DFT results

[G0W0 from HSE06 with spin-orbit coupling] Tl2PoTe3 (space group R-3m), start: HSE06: lasting inversion energy E_inv at the G_0W_0 level = 0.00 eV